Calculated properties

When single-layer GaSe stacked on polar single-layer Al2Se3 with the α-In2Se3 structure (1×1 stacked on 1×1, lattice mismatch accommodated by straining the polar layer, polarized away from GaSe with its sixfold-coordinated side in contact) is calculated with r2SCAN+rVV10 (remark: not checked against measurements), the theoretical band gap is 1.11 eV.

When NbOI2-structured monolayer NbOF2 (energy-minimized from a polar starting model) is calculated with r2SCAN+rVV10 (remark: this method missed its lab check; another form is lower than the polar one), the polar displacement of the metals along the metal-oxygen chain axis is 0.083 Å.

We ran HSE06 on r2SCAN geometries on Cu_i at the In core of the perfect 60° dislocation in cubic InP (space group F-43m, No. 216) (Burgers vector 1/2⟨110⟩, line along ⟨110⟩, glide plane (111), core structure: glide set, with a 5/7 ring and a single period, one defect per 16.7 Å of line) (remark: not checked against measurements) and found that its most stable charge state (at the core, Fermi level at mid-gap) is 1 e and its most stable charge state (in the bulk, Fermi level at mid-gap) is 1 e.

We ran BEEF-vdW on rev-vdW-DF2 geometries on an ordered monolayer of the phosphonic acid C2H7O3P (R-PO(OH)2 → RPO3H* + ½ H2, R = ethyl) on bare Ir(111) (3.93 molecules per nm², 1 per cell) (remark: this kind of calculation missed its lab check; such changes were mostly too negative) and found that its change in work function on coating is -1.87 eV.

When an O atom (bonded to 2 In and 2 Ga; 2.74 Å from the defect) at an O vacancy (charge +2; the missing O was bonded to 1 In and 2 Ga; nearest metals Ga at 1.9 Å, Ga at 2.3 Å, In at 2.5 Å, In at 3.0 Å and Ga at 3.2 Å) in non-crystalline In–Ga–Zn oxide with [In]:[Ga]:[Zn] = 2:3:1 is calculated with HSE06 on r2SCAN geometries (remark: such values missed their lab check; a learned potential made the glass), the quadrupole coupling C_Q of ¹⁷O is -1.85 MHz.

When the reaction of Sc(N(CH3)2)3 with BH3 in the gas phase to give ScH(N(CH3)2)2 and BH2N(CH3)2 is calculated with ωB97M-V//ωB97X-D3(BJ) (remark: not checked against measurements), the reaction enthalpy at 298 K is -72.5 kJ/mol, the Gibbs energy of reaction at 100 °C and 1 bar is -78.1 kJ/mol, the Gibbs energy of reaction at 200 °C and 1 bar is -80.4 kJ/mol, the Gibbs energy of reaction at 300 °C and 1 bar is -82.9 kJ/mol and the Gibbs energy of reaction at 400 °C and 1 bar is -85.4 kJ/mol.

When a C atom (in C2H5O; bonded to 2 H, O and C) of reacted Si(OEt)4 (split into C6H15O3Si (on Hf and O) and C2H5O (on Hf)) on F-terminated monoclinic HfO2(001) (7.6 bridging F/nm²) (at a coverage of 0.95/nm²) is calculated with r2SCAN ΔSCF on r2SCAN+rVV10 geometries (remark: its lab check passed, but had no case like this; one of several forms of this termination; the surface is metastable, as it has a lower form; other products may be lower), the core-level C 1s binding energy (from the vacuum level of the adsorbate-free surface, calibrated to one measured line) is 291.49 eV.

We ran binary-encounter-Bethe (BEB) theory on G0W0 levels//ωB97X-D3(BJ) on gaseous W(CO)4 (name: tetracarbonyltungsten) (remark: not checked against measurements) and found that its total electron-impact ionization cross section at 70 eV is 18.6 Å², its total electron-impact ionization cross section at 100 eV is 18.6 Å², its total electron-impact ionization cross section at 200 eV is 15.4 Å², its total electron-impact ionization cross section at 500 eV is 9.37 Å² and its total electron-impact ionization cross section at 1000 eV is 5.77 Å².

When the reaction SiH2I2* → SiHI2* + H* on Si-terminated IrSi(011) (axes b < a < c) precovered with 5.1 F per nm² (surface cell area 1.57 nm²) is calculated with optB88-vdW//rev-vdW-DF2 (remark: the same calculation in rev-vdW-DF2 missed its lab check on clean surfaces' barriers; it may split as it lands; the saddle is mainly another motion than the bond's breaking), the activation barrier from the adsorbed reactant is 0.15 eV.

We ran RPBE//rev-vdW-DF2 on the surface reaction cyclo[CH(SiI)CHCHCHCH](ads) → Cp(ads) + SiI(ads) on Si-terminated HfSi(210) (b < c < a setting) (remark: the saddle has no imaginary mode on a rigid slab) and found that its activation barrier from the adsorbed reactant is 0.62 eV.

When SnSSe (S/Sn/Se, bottom to top) atop monolayer HfSe2, AbC BaC stacking (registry given bottom first, anions in caps, strained to a shared lattice constant a) is calculated with optB86b-vdW (remark: not checked against measurements; sensitive to the choice of valence shells), the energy relative to AbC AcB stacking is 7.98 meV per unit cell and the interlayer spacing between the facing atomic planes is 3.037 Å.

We ran G0W0@ωB97X-D3(BJ)//ωB97X-D3(BJ) on gaseous Ag(PMe3) (name: (trimethylphosphine)silver) (remark: not checked against measurements) and found that its binding energy of occupied level 1 (counted from the highest, with levels of like energy grouped) is 5.1 eV, its binding energy of occupied level 2 (counted from the highest, with levels of like energy grouped) is 9.0 eV, its binding energy of occupied level 3 (counted from the highest, with levels of like energy grouped) is 9.3 eV, its binding energy of occupied level 4 (counted from the highest, with levels of like energy grouped) is 10.9 eV, its binding energy of occupied level 5 (counted from the highest, with levels of like energy grouped) is 11.6 eV and its binding energy of occupied level 6 (counted from the highest, with levels of like energy grouped) is 11.9 eV.

We ran rev-vdW-DF2 on the CHNH2* → CHNH* + H* step on Al-terminated D0₂₃-ZrAl3(110) (remark: not checked against measurements) and found that its reaction energy (each species adsorbed separately) is -0.57 eV.

We ran optB88-vdW on rev-vdW-DF2 geometries on an ordered monolayer of the thiol C6HF5S (R-SH → RS* + ½ H2, R = pentafluorophenyl) on Ag(111) (clean surface) (3.47 molecules/nm², 2 per cell) (remark: this kind of calculation missed its lab check; without the metal adatoms that real thiolates bind; such changes were mostly too negative; noisy by about 0.05 eV) and found that its change in work function on coating is 1.00 eV.

When a gain peak (mostly the Si-H stretch of SiH bonded to four Mo) in the infrared difference spectrum (after less before, reacting groups only, field normal to the surface, 20 cm-1 line width) of the step SiH2Cl* → SiH2* + Cl* (earlier: SiH2Cl2 dissociates at its bond to Cl) on bare (110)-oriented Mo (cell area 1.1 nm²) is calculated with r2SCAN+rVV10 (remark: not checked against measurements; the product may have lower forms), the infrared intensity gained (per cell, as that of one line of the same height) is 31 km/mol.

When an F atom (bonded to 3 In of the surface) of reacted F2 (split into 2 × F (on In)) on bare bixbyite In2O3(111) (coverage 0.56 per nm²) is calculated with HSE06 ΔSCF on r2SCAN+rVV10 geometries (remark: its lab check passed, but had no case like this; other products may be lower), the core-level F 1s binding energy (from the vacuum level of the adsorbate-free surface, calibrated to one measured line) is 690.44 eV.